Simulation summary

| crystal | space group | case | theory | DOS within ~0.2 eV of EF [states/eV per atom] |
|---|---|---|---|---|
| PSc5Se4 | I4/m | at 8 GPa | HSE | 0.324 |